crystal & space group & case & functional & result \\
\hline
Pt$_{2}$S$_{6}$Sn & - & freestanding sheet & GGA-PBEsol & E$_{f}$ -0.4 eV atom⁻¹ \\
Ti2N2O & Cmc21 & -3% uniaxial strain along [100] & vdW-DF & mean atomic volume 17 A^3/atom \\